Calculated properties

crystal	symmetry	system	theory	remark	result
Pt2ZnGe2(10-10) slab	P-3m1, no. 164	slab thickness = 11.2 Å	r2SCAN	-	average nearest-neighbor distance ⟨dNN⟩ 2.487 angstrom; geometric slab thickness excluding atomic radii 9.943 angstrom; minimum nearest-neighbour distance 2.392 angstrom
zinc(II) oxide(010) slab	Pbca, no. 61	slab thickness = 9.6 Å	HSE06	-	average nearest-neighbor distance ⟨dNN⟩ 1.913 angstrom; geometric slab thickness excluding atomic radii 7.897 angstrom; minimum nearest-neighbour distance 1.857 angstrom
bismuth selenobromide	P63mc, no. 186	2D form, 1 monolayer	HSE06+D3	-	average nearest-neighbor distance ⟨dNN⟩ 2.907 angstrom; vertical distance between the top and bottom atoms 3.429 angstrom; unit cell dimension a 4.134 angstrom
ordered Sn0.5Ge0.5O2(100) slab	I41md, no. 109	slab thickness = 9.8 Å	HSE06	-	average nearest-neighbor distance ⟨dNN⟩ 1.874 angstrom; geometric slab thickness excluding atomic radii 9.106 angstrom; minimum nearest-neighbour distance 1.765 angstrom
Ru5Rh(10-10) slab	R32, no. 155	slab thickness = 8.1 Å	r2SCAN	-	average nearest-neighbor distance ⟨dNN⟩ 2.567 angstrom; geometric slab thickness excluding atomic radii 6.679 angstrom; minimum nearest-neighbour distance 2.545 angstrom
Ir5Al6	Immm	(001) surface, 19.0 Å film	r2SCAN	-	average nearest-neighbor distance ⟨dNN⟩ 2.536 angstrom; geometric slab thickness excluding atomic radii 17.14 angstrom; minimum nearest-neighbour distance 2.473 angstrom
Pt2NiZn	I4/mmm	(100) surface, 7.8 Å film	r2SCAN	-	average nearest-neighbor distance ⟨dNN⟩ 2.606 angstrom; geometric slab thickness excluding atomic radii 5.995 angstrom; minimum nearest-neighbour distance 2.584 angstrom
ScIrGa2(110) slab	Cmcm, no. 63	slab thickness = 3.8 Å	r2SCAN	-	average nearest-neighbor distance ⟨dNN⟩ 2.429 angstrom; geometric slab thickness excluding atomic radii 2.521 angstrom; minimum nearest-neighbour distance 2.342 angstrom
Ca3Ag2	P4/mbm	(100) surface, 4.0 Å film	r2SCAN	-	average nearest-neighbor distance ⟨dNN⟩ 2.900 angstrom; geometric slab thickness excluding atomic radii 3.075 angstrom; minimum nearest-neighbour distance 2.672 angstrom
Ge6SnTe8	R-3, no. 148	2D form, 1 monolayer	r2SCAN+rVV10	-	average nearest-neighbor distance ⟨dNN⟩ 2.715 angstrom; vertical distance between the top and bottom atoms 3.337 angstrom; unit cell dimension a 9.669 angstrom
FrLuS2(11-20) slab	R-3m, no. 166	slab thickness = 9.9 Å	HSE06	-	average nearest-neighbor distance ⟨dNN⟩ 2.849 angstrom; geometric slab thickness excluding atomic radii 9.389 angstrom; minimum nearest-neighbour distance 2.540 angstrom
Ru3CuAl2(11-20) slab	P-3m1, no. 164	slab thickness = 4.2 Å	r2SCAN	-	average nearest-neighbor distance ⟨dNN⟩ 2.527 angstrom; geometric slab thickness excluding atomic radii 2.417 angstrom; minimum nearest-neighbour distance 2.506 angstrom
RbBeI3(001) slab	C2/m, no. 12	slab thickness = 18.0 Å	HSE06	-	average nearest-neighbor distance ⟨dNN⟩ 2.665 angstrom; geometric slab thickness excluding atomic radii 15.37 angstrom; minimum nearest-neighbour distance 2.358 angstrom
lead hafnate(11-20) slab	R-3, no. 148	slab thickness = 5.6 Å	PBEsol	-	average nearest-neighbor distance ⟨dNN⟩ 2.044 angstrom; geometric slab thickness excluding atomic radii 4.643 angstrom; minimum nearest-neighbour distance 1.957 angstrom
YZrAs(100) slab	P4/nmm, no. 129	slab thickness = 6.1 Å	r2SCAN	-	average nearest-neighbor distance ⟨dNN⟩ 2.915 angstrom; geometric slab thickness excluding atomic radii 4.338 angstrom; minimum nearest-neighbour distance 2.858 angstrom
Pu2Pt2In(100) slab	P4/mbm, no. 127	slab thickness = 3.8 Å	PBEsol	not the ground state	average nearest-neighbor distance ⟨dNN⟩ 2.651 angstrom; geometric slab thickness excluding atomic radii 2.955 angstrom; minimum nearest-neighbour distance 2.563 angstrom